First-principles data

compound	symmetry	case	theory	remark	result
the Al vacancy on Al-terminated D513 Ni2Al3(10-10)	-	ideal cut, lowest-energy termination	RPBE	the same calculation in r2SCAN missed its lab check on pure metals' adatoms	migration barrier parallel to [010] 1.29 eV; sum of formation and migration energies for diffusion along [010], stoichiometric composition at 300 °C 1.91 eV; E_m (⊥ [010]) 1.82 eV; activation energy Q for diffusion transverse to [010], formation plus migration, at exact stoichiometry and 300 °C 2.44 eV
SiH4 adsorbed on bare amorphous InGaZnO4	-	coverage 0.86 per nm², intact	r²SCAN+rVV10	one small patch, and a learned potential made the glass; at best metastable, as a reacted form is lower in r2SCAN+rVV10	shortest interfacial H-Zn bond, adsorbate H to substrate Zn 1.86 Å; largest Si-H bond length change, adsorbed minus free molecule 0.051 Å
electron-impact ion-pair formation from gas-phase RuCl₂(CO)₂ producing RuCl₂(CO)⁻ and CO⁺	-	-	CCSD(T)//ωB97X-D3(BJ)	not checked against measurements	thermochemical threshold at 0 K 12.30 eV
gaseous ClNO	-	name: nitrosyl chloride	CCSD(T)//ωB97X-D3(BJ)	not checked against measurements	VIE 11.30 eV; AIE (cation is a loosely bound fragment complex) 10.48 eV; EA_v 0.98 eV; adiabatic electron affinity (optimised anion fragmented but still loosely held together) 2.15 eV; anion VDE (anion is a weakly bound complex of fragments) 3.45 eV
α-quartz SiO2	P3221	Sb on Si's site, in the growth that favours it most, with chemical potentials relative to the elements of -0.57 eV for Sb and -5.13 eV for Si	r²SCAN with HSE06 band edges	not converged with the cell's size; an unsure finite-size correction; not checked against measurements	formation energy in the -3 charge state with the Fermi level at the valence band maximum 22.92 eV
Pt in place of one Ir atom 3.8 Å below the Ir(100) surface	-	-	r²SCAN+rVV10 on rescaled rev-vdW-DF2 geometries	the same calculation in rev-vdW-DF2 missed its lab check on pure metals; the real surface reconstructs, unlike this one	substitutional energy of Pt at the Ir site (μ_Pt and μ_Ir from the pure solids) 0.18 eV
(100) crystal plane of beta-phase ZrF₄, as a surface	-	reaction ZrI3* + F* + HI(g) → ZrI4* + HF(g) at a top Zr atom (originally bonded to 6 F), 1.54 nm² surface cell	rev-vdW-DF2//r²SCAN+rVV10	not checked against measurements	ΔE_rxn for the ligand-uptake step 0.75 eV
amorphous HfO₂ with 6.7 OH/nm²	-	reaction O-H* + Hf(MeCp)2Me(OMe) → O-Hf(MeCp)2Me* + MeOH (Hf(MeCp)2Me(OMe) = methoxo(methyl)bis(methylcyclopentadienyl)hafnium) at a full inhibitor layer of bis(dimethylamino)dimethylsilane (bound by SiMe2(NMe2)2 + H* → SiC4H12N* + C2H7N; 1.7 per nm²), less one molecule per cell,, 1.19 nm² supercell	r²SCAN+rVV10	one patch of a glass that a learned potential made	min of the two reacting H-O distances at the TS 1.04 Å; longer active H-O distance in the transition state 1.48 Å; min of the two reacting Hf-O distances at the TS 2.17 Å; longer active Hf-O distance in the transition state 2.73 Å
bond scission of adsorbed CH₃CH(CH₃)OH that gives CH₃CH(CH₃)O* and H* on ruthenium (0001)	-	-	harmonic transition-state theory on RPBE//rev-vdW-DF2	-	base-10 logarithm of the forward reaction rate constant in s⁻¹ at 200 °C 5.9; base-10 logarithm of the forward reaction rate constant in s⁻¹ at 300 °C 7.1; base-10 logarithm of the forward reaction rate constant in s⁻¹ at 400 °C 7.9; log10 of the reverse rate coefficient in s⁻¹ per surface site at 300 °C, for unit coverages of the reacting species 2.3; log10 of the reactive uptake coefficient per gas-surface collision at T = 300 °C -9.6
trigonal niobium subnitride	P3̄1m, trigonal	H at an interstitial site, 1 bar H₂ atmosphere, in the absence of compound formation	PBEsol on rescaled r²SCAN geometries	not checked against measurements	common logarithm of the equilibrium H-to-host atom ratio in solid solution at 800 °C -2.5
a 2-atom Mn cluster on bare Ge(100), with buckled dimers (p(2×2))	-	lowest form found, including any reaction with the surface	rev-vdW-DF2	the same calculation in r2SCAN+rVV10 missed its lab check; it reacts with the surface, and a lower structure may well be missing; its magnetic state differs between methods	binding energy per atom relative to free atoms (positive = bound) 2.82 eV
clean Cu₂O(111) surface	-	ordered monolayer of the thiol C4H10S (R-SH → RS* + H*, R = butyl, H* on a surface anion)	BEEF-vdW on rev-vdW-DF2 geometries	not checked against measurements; a non-stoichiometric surface may be more stable; a small difference, which magnifies errors; at one density or more, the molecules pull a cation off the surface, and may etch it; at one density or more, includes a rearrangement of the surface	differential reaction energy per molecule from 3.23 to 4.84 molecules/nm² (negative = favorable) -1.5 eV
gaseous Nb(NtBu)(NEt2)3	-	name: (tert-butylimido)tris(diethylamido)niobium (TBTDEN)	B2GP-PLYP-D3(BJ)//ωB97X-D3(BJ)	not checked against measurements	VIE 7.03 eV; IP_ad 6.64 eV; EA_adiab -0.28 eV; vertical detachment energy of the anion 0.43 eV
H-covered diamond(111)	-	neutral Ge atom on C's site, 0.88 nm² supercell	RPBE//r²SCAN+rVV10	r2SCAN+rVV10 missed its lab check	segregation energy from the eighth atomic layer to the top atomic layer (negative if favourable) -2.66 eV; segregation energy from the eighth atomic layer to the second atomic layer (negative if favourable) -1.79 eV; segregation energy from the eighth atomic layer to the third atomic layer (negative if favourable) -0.73 eV; segregation energy from the eighth atomic layer to the fourth atomic layer (negative if favourable) -0.15 eV
Ru(EtCp)2 adsorbed on bare Mo(110)	-	molecular adsorption, coverage 0.89 nm⁻²	vdW-DF2	the same calculation in r2SCAN+rVV10 missed its lab check; partly dissociated, with a bond stretched by over 18%	adsorption energy, negative when adsorption is favourable -0.50 eV
zinc-blende ZnTe	-	substitutional B on the Zn site, atoms exchanged with reservoirs of the pure elements	hybrid DFT (HSE06)	not checked against measurements	energy of defect formation with the Fermi level at the gap centre 3.13 eV; preferred defect charge q with the electron chemical potential at mid-gap 1 e; formation energy in the +1 charge state with the Fermi level at the valence band maximum 1.97 eV; formation energy in the -1 charge state with the Fermi level at the valence band maximum 5.58 eV